Calculated properties

Sc5Al3N8 (space group P4mm) was studied in GGA-PBEsol, where its minimum optical phonon frequency ω_min at the Γ point (imaginary modes negative) equals 135.4 cm^-1. Ti2PdAu (space group Fm-3m) was studied in GGA-PBEsol, where its minimum optical phonon frequency ω_min at the Γ point (imaginary modes negative) equals 33.09 cm^-1. Within r²SCAN, CsPdBr3 (space group C2/m) (biaxially strained by +1.5% in the (100) plane) is found to have a minimum optical phonon frequency ω_min at the Γ point (imaginary modes negative) of 23.24 cm^-1, a mean high-frequency relative permittivity of 3.468 and a long-wavelength index of refraction (isotropic average) of 1.862. Within LDA, Sc2CH2 (space group P-3m1) (on the lattice of Sc2CF2) is found to have a minimum optical phonon frequency ω_min at the Γ point (imaginary modes negative) of 200.3 cm^-1. TlMgScCl6 (space group P312) was studied in r²SCAN, where its minimum optical phonon frequency ω_min at the Γ point (imaginary modes negative) equals 40.61 cm^-1, its mean high-frequency relative permittivity equals 3.032, its long-wavelength index of refraction (isotropic average) equals 1.741 and its birefringence n_∥ − n_⊥ relative to the optic axis equals -0.005. Sc9Hf2Zr (space group Immm) (-2.25% uniaxial strain along [010], other dimensions held) was studied in GGA-PBEsol, where its minimum optical phonon frequency ω_min at the Γ point (imaginary modes negative) equals 78.71 cm^-1. MoOBr2I2 (space group C2/m) was studied in LDA, where its minimum optical phonon frequency ω_min at the Γ point (imaginary modes negative) equals 57.47 cm^-1. MgCd2BiClI2 (space group Pm) was studied in GGA-PBEsol, where its minimum optical phonon frequency ω_min at the Γ point (imaginary modes negative) equals 12.64 cm^-1.